{"compound": "amorphous In-Zn oxide (In:Zn = 5:1)", "system": "O atom (neighbours Zn at 1.92 Å (which has 4 O), Zn at 2.07 Å (5 O), In at 2.08 Å (5 O)), defect-free, quenched sample 7, 1 eV broadening, energy scale calibrated to ZnO's measured peak", "method": "LAK with a full core hole on r²SCAN geometries", "remark": "such values missed their lab check; a learned potential made the glass", "onset of the O K-edge absorption (where the cross-section reaches 0.25 Mb) [eV]": 531.23, "centroid of the O K-edge absorption (over 528 to 548 eV) [eV]": 538.11, "peak energy of the O K-edge absorption (1st of 2 peaks) [eV]": 534.5, "peak energy of the O K-edge absorption (2nd of 2 peaks) [eV]": 540.2}
{"compound": "amorphous In-Ga-Zn oxide (In:Ga:Zn = 2:1:3)", "system": "O atom (neighbours Ga at 1.91 Å (which has 4 O), Zn at 2.00 Å (4 O), Zn at 2.11 Å (4 O), In at 2.17 Å (4 O)), defect-free, quenched sample 3, 1 eV broadening, energy scale calibrated to ZnO's measured peak", "method": "r²SCAN with a full core hole", "remark": "such values missed their lab check; a learned potential made the glass", "onset of the O K-edge absorption (where the cross-section reaches 0.25 Mb) [eV]": 532.13, "centroid of the O K-edge absorption (over 528 to 548 eV) [eV]": 538.50, "peak energy of the O K-edge absorption (1st of 4 peaks) [eV]": 535.0, "peak energy of the O K-edge absorption (2nd of 4 peaks) [eV]": 537.2, "peak energy of the O K-edge absorption (3rd of 4 peaks) [eV]": 539.8, "peak energy of the O K-edge absorption (4th of 4 peaks) [eV]": 545.5}
{"compound": "amorphous InGaZnO4 of low density (5.24 g/cm³)", "system": "O atom (of a hydroxyl; neighbours Ga at 1.96 Å (which has 4 O), Zn at 2.04 Å (5 O), In at 2.52 Å (6 O); H at 0.984 Å; 0.98 Å from the defect) at interstitial H (charge +1; as a hydroxyl; nearest metals Ga at 2.4 Å, Zn at 2.5 Å, In at 2.9 Å, Zn at 2.9 Å and Zn at 3.0 Å), 1 eV broadening, energy scale calibrated to ZnO's measured peak", "method": "r²SCAN with half a core hole", "remark": "such values missed their lab check; a learned potential made the glass; includes a lasting rearrangement of the glass", "onset of the O K-edge absorption (where the cross-section reaches 0.25 Mb) [eV]": 534.01, "centroid of the O K-edge absorption (over 528 to 548 eV) [eV]": 540.11, "peak energy of the O K-edge absorption (the only peak) [eV]": 539.7}
{"compound": "amorphous In-Ga oxide (In:Ga = 1:5)", "system": "O atom (of a hydroxyl; neighbours Ga at 1.84 Å (which has 4 O), In at 2.15 Å (6 O); H at 0.987 Å; 0.99 Å from the defect) at interstitial H (charge +1; as a hydroxyl; nearest metals Ga at 2.2 Å, Ga at 2.5 Å, In at 2.6 Å, Ga at 2.8 Å and Ga at 3.0 Å), 1 eV broadening, energy scale calibrated to ZnO's measured peak", "method": "LAK with a full core hole on r²SCAN geometries", "remark": "such values missed their lab check; a learned potential made the glass", "onset of the O K-edge absorption (where the cross-section reaches 0.25 Mb) [eV]": 534.08, "centroid of the O K-edge absorption (over 528 to 548 eV) [eV]": 539.69, "peak energy of the O K-edge absorption (1st of 2 peaks) [eV]": 536.1, "peak energy of the O K-edge absorption (2nd of 2 peaks) [eV]": 537.9}
{"compound": "a-In–Ga–Zn–O with cation ratio In:Ga:Zn = 5:1:6", "system": "O atom (neighbours Zn at 1.96 Å (which has 5 O), In at 2.09 Å (5 O), In at 2.14 Å (5 O), In at 2.40 Å (6 O)), quenched configuration 7, free of defects, after an energy-lowering rearrangement, broadening width 1 eV, measured ZnO peak used as the energy calibration standard", "method": "r²SCAN with half a core hole", "remark": "such values missed their lab check; a learned potential made the glass", "onset of the O K-edge absorption (where the cross-section reaches 0.25 Mb) [eV]": 531.05, "centroid of the O K-edge absorption (over 528 to 548 eV) [eV]": 538.70, "peak energy of the O K-edge absorption (1st of 6 peaks) [eV]": 532.8, "peak energy of the O K-edge absorption (2nd of 6 peaks) [eV]": 534.8, "peak energy of the O K-edge absorption (3rd of 6 peaks) [eV]": 538.1, "peak energy of the O K-edge absorption (4th of 6 peaks) [eV]": 540.4}
{"compound": "a-In–Ga–Zn–O with cation ratio In:Ga:Zn = 1:3:2", "system": "O atom (neighbours Ga at 1.92 Å (which has 4 O), Ga at 1.99 Å (4 O), Ga at 2.07 Å (5 O), Zn at 2.16 Å (4 O)), quenched, defect-free, sample ID 5, 1 eV broadening applied, energy calibrant: measured ZnO peak", "method": "r²SCAN with a full core hole", "remark": "such values missed their lab check; a learned potential made the glass", "onset of the O K-edge absorption (where the cross-section reaches 0.25 Mb) [eV]": 532.91, "centroid of the O K-edge absorption (over 528 to 548 eV) [eV]": 538.41, "peak energy of the O K-edge absorption (1st of 3 peaks) [eV]": 534.5, "peak energy of the O K-edge absorption (2nd of 3 peaks) [eV]": 537.4, "peak energy of the O K-edge absorption (3rd of 3 peaks) [eV]": 545.1}
{"compound": "a-GaZnO (Ga:Zn = 1:5)", "system": "O atom (neighbours Ga at 1.85 Å (which has 4 O), Zn at 1.91 Å (4 O), Zn at 1.98 Å (3 O); 2.44 Å from the defect) at an O vacancy (charge 0; the missing O was bonded to 1 Ga and 3 Zn; nearest metals Zn at 1.3 Å, Zn at 1.6 Å, Zn at 1.8 Å, Ga at 2.3 Å and Zn at 3.3 Å), convolved with a 1 eV broadening function, energies calibrated on the observed peak of ZnO", "method": "LAK with a full core hole on r²SCAN geometries", "remark": "such values missed their lab check; a learned potential made the glass", "onset of the O K-edge absorption (where the cross-section reaches 0.25 Mb) [eV]": 531.85, "centroid of the O K-edge absorption (over 528 to 548 eV) [eV]": 538.63, "peak energy of the O K-edge absorption (1st of 3 peaks) [eV]": 534.9, "peak energy of the O K-edge absorption (2nd of 3 peaks) [eV]": 543.8, "peak energy of the O K-edge absorption (3rd of 3 peaks) [eV]": 545.7}
{"compound": "a-In–Ga–Zn–O with cation ratio In:Ga:Zn = 4:1:1", "system": "random O atom, pristine", "method": "r²SCAN with half a core hole", "remark": "such values missed their lab check; a learned potential made the glass", "onset of the O K-edge absorption (where the cross-section reaches 0.25 Mb, with 1 eV broadening, calibrated to ZnO's measured peak, mean over 56 sites) [eV]": 531.72, "onset of the O K-edge absorption (where the cross-section reaches 0.25 Mb, with 1 eV broadening, calibrated to ZnO's measured peak, lowest of 56 sites) [eV]": 530.66, "onset of the O K-edge absorption (where the cross-section reaches 0.25 Mb, with 1 eV broadening, calibrated to ZnO's measured peak, highest of 56 sites) [eV]": 533.05, "scatter (1σ) of the onset of the O K-edge absorption (over 56 sites) [eV]": 0.50, "onset of the O K-edge absorption (where the cross-section reaches 0.25 Mb, with 1 eV broadening, calibrated to ZnO's measured peak, mean over the 9 sites where it's bonded to 2 In and 1 Ga) [eV]": 531.87}
{"compound": "In2O3 in the amorphous state", "system": "O atom (neighbours In at 2.10 Å (which has 6 O), In at 2.24 Å (6 O), In at 2.31 Å (6 O), In at 2.31 Å (6 O)), quenched, defect-free, sample ID 5, 1 eV broadening applied, energy calibrant: measured ZnO peak", "method": "LAK with a full core hole on r²SCAN geometries", "remark": "such values missed their lab check; a learned potential made the glass", "onset of the O K-edge absorption (where the cross-section reaches 0.25 Mb) [eV]": 531.54, "centroid of the O K-edge absorption (over 528 to 548 eV) [eV]": 538.03, "peak energy of the O K-edge absorption (1st of 2 peaks) [eV]": 533.7, "peak energy of the O K-edge absorption (2nd of 2 peaks) [eV]": 536.7}
{"compound": "a-InGaO (In:Ga = 3:1)", "system": "O atom (neighbours In at 2.14 Å (which has 5 O), In at 2.21 Å (5 O), In at 2.27 Å (5 O), In at 2.31 Å (6 O)), quenched, defect-free, sample ID 6, 1 eV broadening applied, energy calibrant: measured ZnO peak", "method": "r²SCAN with a full core hole", "remark": "such values missed their lab check; a learned potential made the glass", "onset of the O K-edge absorption (where the cross-section reaches 0.25 Mb) [eV]": 531.25, "centroid of the O K-edge absorption (over 528 to 548 eV) [eV]": 538.20, "peak energy of the O K-edge absorption (1st of 2 peaks) [eV]": 532.9, "peak energy of the O K-edge absorption (2nd of 2 peaks) [eV]": 537.3}
{"compound": "a-InGaO (In:Ga = 2:1)", "system": "random O atom, pristine", "method": "r²SCAN with a full core hole", "remark": "such values missed their lab check; a learned potential made the glass", "onset of the O K-edge absorption (where the cross-section reaches 0.25 Mb, with 1 eV broadening, calibrated to ZnO's measured peak, mean over 64 sites) [eV]": 531.93, "onset of the O K-edge absorption (where the cross-section reaches 0.25 Mb, with 1 eV broadening, calibrated to ZnO's measured peak, lowest of 64 sites) [eV]": 530.50, "onset of the O K-edge absorption (where the cross-section reaches 0.25 Mb, with 1 eV broadening, calibrated to ZnO's measured peak, highest of 64 sites) [eV]": 532.93, "scatter (1σ) of the onset of the O K-edge absorption (over 64 sites) [eV]": 0.49, "onset of the O K-edge absorption (where the cross-section reaches 0.25 Mb, with 1 eV broadening, calibrated to ZnO's measured peak, mean over the 10 sites where it's bonded to 2 In and 1 Ga) [eV]": 531.78, "onset of the O K-edge absorption (where the cross-section reaches 0.25 Mb, with 1 eV broadening, calibrated to ZnO's measured peak, mean over the 10 sites where it's bonded to 2 In and 2 Ga) [eV]": 532.45}
{"compound": "a-In–Ga–Zn–O with cation ratio In:Ga:Zn = 3:1:2", "system": "O atom (of those within 4 Å) whose 1s level changes most at an O vacancy (charge 0)", "method": "r²SCAN with a full core hole", "remark": "such values missed their lab check; a learned potential made the glass; some sites may ionize in a larger cell; some sites include a lasting rearrangement of the glass", "onset of the O K-edge absorption (where the cross-section reaches 0.25 Mb, with 1 eV broadening, calibrated to ZnO's measured peak, mean over 24 sites) [eV]": 531.59, "onset of the O K-edge absorption (where the cross-section reaches 0.25 Mb, with 1 eV broadening, calibrated to ZnO's measured peak, lowest of 24 sites) [eV]": 530.67, "onset of the O K-edge absorption (where the cross-section reaches 0.25 Mb, with 1 eV broadening, calibrated to ZnO's measured peak, highest of 24 sites) [eV]": 532.60, "scatter (1σ) of the onset of the O K-edge absorption (over 24 sites) [eV]": 0.50, "onset of the O K-edge absorption (where the cross-section reaches 0.25 Mb, with 1 eV broadening, calibrated to ZnO's measured peak, mean over the 5 sites where it's bonded to 3 In and 1 Zn) [eV]": 531.20, "onset of the O K-edge absorption (where the cross-section reaches 0.25 Mb, with 1 eV broadening, calibrated to ZnO's measured peak, mean over the 5 sites where it's bonded to 1 In, 1 Ga and 2 Zn) [eV]": 531.76}
{"compound": "a-InZnO (In:Zn = 1:3)", "system": "O atom (neighbours Zn at 1.99 Å (which has 4 O), In at 2.11 Å (6 O), Zn at 2.16 Å (5 O), In at 2.20 Å (6 O)), quenched configuration 5, free of defects, after an energy-lowering rearrangement, broadening width 1 eV, measured ZnO peak used as the energy calibration standard", "method": "LAK with a full core hole on r²SCAN geometries", "remark": "such values missed their lab check; a learned potential made the glass", "onset of the O K-edge absorption (where the cross-section reaches 0.25 Mb) [eV]": 531.70, "centroid of the O K-edge absorption (over 528 to 548 eV) [eV]": 538.04, "peak energy of the O K-edge absorption (1st of 4 peaks) [eV]": 533.4, "peak energy of the O K-edge absorption (2nd of 4 peaks) [eV]": 535.2, "peak energy of the O K-edge absorption (3rd of 4 peaks) [eV]": 537.9, "peak energy of the O K-edge absorption (4th of 4 peaks) [eV]": 541.9}
{"compound": "a-GaZnO (Ga:Zn = 1:1)", "system": "O atom (neighbours Ga at 1.84 Å (which has 4 O), Ga at 1.85 Å (4 O), Ga at 2.01 Å (5 O)), quenched, defect-free, sample ID 4, 1 eV broadening applied, energy calibrant: measured ZnO peak", "method": "LAK with a full core hole on r²SCAN geometries", "remark": "such values missed their lab check; a learned potential made the glass", "onset of the O K-edge absorption (where the cross-section reaches 0.25 Mb) [eV]": 532.97, "centroid of the O K-edge absorption (over 528 to 548 eV) [eV]": 538.73, "peak energy of the O K-edge absorption (1st of 3 peaks) [eV]": 535.1, "peak energy of the O K-edge absorption (2nd of 3 peaks) [eV]": 537.9, "peak energy of the O K-edge absorption (3rd of 3 peaks) [eV]": 540.5}
{"compound": "amorphous In-Ga-Zn oxide (In:Ga:Zn = 1:4:1)", "system": "O atom (neighbours Ga at 1.82 Å (which has 4 O), Zn at 2.00 Å (4 O), In at 2.12 Å (6 O)), defect-free, quenched sample 6, 1 eV broadening, energy scale calibrated to ZnO's measured peak", "method": "r²SCAN with half a core hole", "remark": "such values missed their lab check; a learned potential made the glass", "onset of the O K-edge absorption (where the cross-section reaches 0.25 Mb) [eV]": 531.46, "centroid of the O K-edge absorption (over 528 to 548 eV) [eV]": 538.89, "peak energy of the O K-edge absorption (1st of 5 peaks) [eV]": 534.4, "peak energy of the O K-edge absorption (2nd of 5 peaks) [eV]": 538.1, "peak energy of the O K-edge absorption (3rd of 5 peaks) [eV]": 540.2, "peak energy of the O K-edge absorption (4th of 5 peaks) [eV]": 542.7}
{"compound": "a-GaZnO (Ga:Zn = 2:1)", "system": "O atom (neighbours Ga at 1.80 Å (which has 4 O), Ga at 1.90 Å (6 O), Zn at 1.99 Å (4 O)), quenched, defect-free, sample ID 2, 1 eV broadening applied, energy calibrant: measured ZnO peak", "method": "r²SCAN with half a core hole", "remark": "such values missed their lab check; a learned potential made the glass", "onset of the O K-edge absorption (where the cross-section reaches 0.25 Mb) [eV]": 532.56, "centroid of the O K-edge absorption (over 528 to 548 eV) [eV]": 539.04, "peak energy of the O K-edge absorption (1st of 2 peaks) [eV]": 535.1, "peak energy of the O K-edge absorption (2nd of 2 peaks) [eV]": 539.6}
{"compound": "amorphous In-Ga-Zn oxide (In:Ga:Zn = 10:1:1)", "system": "O atom (neighbours Zn at 1.90 Å (which has 5 O), In at 2.13 Å (5 O), In at 2.14 Å (6 O)), defect-free, quenched sample 5, 1 eV broadening, energy scale calibrated to ZnO's measured peak", "method": "r²SCAN with a full core hole", "remark": "such values missed their lab check; a learned potential made the glass", "onset of the O K-edge absorption (where the cross-section reaches 0.25 Mb) [eV]": 530.81, "centroid of the O K-edge absorption (over 528 to 548 eV) [eV]": 538.32, "peak energy of the O K-edge absorption (1st of 5 peaks) [eV]": 533.0, "peak energy of the O K-edge absorption (2nd of 5 peaks) [eV]": 536.2, "peak energy of the O K-edge absorption (3rd of 5 peaks) [eV]": 538.4, "peak energy of the O K-edge absorption (4th of 5 peaks) [eV]": 544.3}
{"compound": "Ga2O3 in the amorphous state", "system": "O atom (of a hydroxyl; neighbours Ga at 1.83 Å (which has 4 O), Ga at 1.94 Å (4 O); H at 1.006 Å; 1.01 Å from the defect) at interstitial H (charge +1; as a hydroxyl; nearest metals Ga at 2.3 Å, Ga at 2.4 Å, Ga at 2.4 Å, Ga at 2.5 Å and Ga at 2.9 Å), convolved with a 1 eV broadening function, energies calibrated on the observed peak of ZnO", "method": "r²SCAN with a full core hole", "remark": "such values missed their lab check; a learned potential made the glass", "onset of the O K-edge absorption (where the cross-section reaches 0.25 Mb) [eV]": 534.06, "centroid of the O K-edge absorption (over 528 to 548 eV) [eV]": 540.01, "peak energy of the O K-edge absorption (the only peak) [eV]": 539.8}
{"compound": "a-InZnO (In:Zn = 2:1)", "system": "O atom (neighbours Zn at 2.07 Å (which has 4 O), In at 2.14 Å (6 O), In at 2.18 Å (5 O), In at 2.25 Å (5 O)), quenched, defect-free, sample ID 3, 1 eV broadening applied, energy calibrant: measured ZnO peak", "method": "r²SCAN with half a core hole", "remark": "such values missed their lab check; a learned potential made the glass", "onset of the O K-edge absorption (where the cross-section reaches 0.25 Mb) [eV]": 531.38, "centroid of the O K-edge absorption (over 528 to 548 eV) [eV]": 538.48, "peak energy of the O K-edge absorption (1st of 3 peaks) [eV]": 533.6, "peak energy of the O K-edge absorption (2nd of 3 peaks) [eV]": 541.1, "peak energy of the O K-edge absorption (3rd of 3 peaks) [eV]": 544.1}
{"compound": "a-InZnO (In:Zn = 1:5)", "system": "O atom (neighbours Zn at 1.89 Å (which has 4 O), Zn at 1.91 Å (4 O), Zn at 1.93 Å (4 O)), quenched, defect-free, sample ID 1, 1 eV broadening applied, energy calibrant: measured ZnO peak", "method": "r²SCAN with half a core hole", "remark": "such values missed their lab check; a learned potential made the glass", "onset of the O K-edge absorption (where the cross-section reaches 0.25 Mb) [eV]": 531.45, "centroid of the O K-edge absorption (over 528 to 548 eV) [eV]": 538.70, "peak energy of the O K-edge absorption (1st of 2 peaks) [eV]": 534.3, "peak energy of the O K-edge absorption (2nd of 2 peaks) [eV]": 541.8}
{"compound": "amorphous In-Ga oxide (In:Ga = 1:2)", "system": "O atom (neighbours Ga at 1.86 Å (which has 4 O), Ga at 1.87 Å (4 O), In at 2.29 Å (5 O)), defect-free, quenched sample 5, 1 eV broadening, energy scale calibrated to ZnO's measured peak", "method": "r²SCAN with a full core hole", "remark": "such values missed their lab check; a learned potential made the glass", "onset of the O K-edge absorption (where the cross-section reaches 0.25 Mb) [eV]": 531.98, "centroid of the O K-edge absorption (over 528 to 548 eV) [eV]": 538.55, "peak energy of the O K-edge absorption (1st of 3 peaks) [eV]": 533.6, "peak energy of the O K-edge absorption (2nd of 3 peaks) [eV]": 537.1, "peak energy of the O K-edge absorption (3rd of 3 peaks) [eV]": 540.0}
{"compound": "a-GaZnO (Ga:Zn = 1:2)", "system": "O atom (neighbours Ga at 1.89 Å (which has 4 O), Zn at 2.00 Å (4 O), Zn at 2.04 Å (3 O), Zn at 2.11 Å (5 O); 2.8 Å from the defect) at an O vacancy (charge +2; the missing O was bonded to 1 Ga and 3 Zn; nearest metals Zn at 2.1 Å, Zn at 2.3 Å, Zn at 2.5 Å, Ga at 3.1 Å and Zn at 3.3 Å), convolved with a 1 eV broadening function, energies calibrated on the observed peak of ZnO", "method": "r²SCAN with a full core hole", "remark": "such values missed their lab check; a learned potential made the glass; includes a lasting rearrangement of the glass", "onset of the O K-edge absorption (where the cross-section reaches 0.25 Mb) [eV]": 532.04, "centroid of the O K-edge absorption (over 528 to 548 eV) [eV]": 538.53, "peak energy of the O K-edge absorption (1st of 3 peaks) [eV]": 533.5, "peak energy of the O K-edge absorption (2nd of 3 peaks) [eV]": 535.9, "peak energy of the O K-edge absorption (3rd of 3 peaks) [eV]": 542.3}
{"compound": "amorphous In-Zn oxide (In:Zn = 1:2)", "system": "O atom (neighbours Zn at 1.97 Å (which has 4 O), Zn at 1.98 Å (4 O), In at 2.10 Å (6 O), In at 2.27 Å (6 O)), defect-free, quenched sample 5, 1 eV broadening, energy scale calibrated to ZnO's measured peak", "method": "r²SCAN with a full core hole", "remark": "such values missed their lab check; a learned potential made the glass", "onset of the O K-edge absorption (where the cross-section reaches 0.25 Mb) [eV]": 532.05, "centroid of the O K-edge absorption (over 528 to 548 eV) [eV]": 538.42, "peak energy of the O K-edge absorption (1st of 4 peaks) [eV]": 533.6, "peak energy of the O K-edge absorption (2nd of 4 peaks) [eV]": 536.9, "peak energy of the O K-edge absorption (3rd of 4 peaks) [eV]": 538.3, "peak energy of the O K-edge absorption (4th of 4 peaks) [eV]": 542.8}
{"compound": "a-In–Ga–Zn–O with cation ratio In:Ga:Zn = 2:3:1", "system": "O atom (neighbours Ga at 1.82 Å (which has 4 O), Ga at 1.84 Å (4 O), In at 2.25 Å (6 O)), quenched, defect-free, sample ID 3, 1 eV broadening applied, energy calibrant: measured ZnO peak", "method": "r²SCAN with a full core hole", "remark": "such values missed their lab check; a learned potential made the glass", "onset of the O K-edge absorption (where the cross-section reaches 0.25 Mb) [eV]": 532.48, "centroid of the O K-edge absorption (over 528 to 548 eV) [eV]": 538.60, "peak energy of the O K-edge absorption (1st of 2 peaks) [eV]": 535.1, "peak energy of the O K-edge absorption (2nd of 2 peaks) [eV]": 537.9}